scheelite-type scandium vanadate / PBE0 / E$_{f}$ -3.0 eV atom⁻¹